DFT results

formula & case & functional & remark & result \\
\hline
freestanding (011)-oriented HfO$_{2}$ thin film 8 cation layers thick, cut from the ferroelectric orthorhombic Pca2_1 phase & polar along c, 1 N_O (positive face) and 1 F_O (negative face) per 37 Å² surface cell & r2SCAN+rVV10 & the same calculation in HSE06 missed its lab check; the k-mesh can miss a band edge & ionization energy (IE) from the bulk VBM at the face with positive polarization charge 6.46 eV; depth of the bulk valence band maximum below the vacuum level of the negative polar face 6.63 eV \\
a free-standing (-111) film of 2 cation layers cut from monoclinic (P21/c) ZrO2 & bare & one-shot HSE06 on r2SCAN+rVV10 orbitals and geometries & not checked against measurements; the k-mesh can miss a band edge & E$_{vac}$ − E$_{VBM}$ averaged over both surfaces 7.53 eV; electron affinity χ (two-surface average) 2.15 eV; calculated bandgap (counting any surface states) 5.37 eV \\
a free-standing (001) film of 6 cation layers cut from polar orthorhombic (Pca21) Hf0.5Zr0.5O2 & polar axis c, Hf and Zr in alternate planes, with 1 × (O replaced by N on the positive face and O replaced by F on the negative face) per 26 Å² cell & r2SCAN+rVV10 & not checked against measurements; the k-mesh can miss a band edge & ionisation energy E$_{I}$ on the P+ side 7.39 eV; IP (P⁻ surface) 6.94 eV; depth of the conduction band minimum below the vacuum level of the positive polar face 3.87 eV; electron affinity of the negative polar surface 3.41 eV; calculated bandgap (counting any surface states) 3.53 eV \\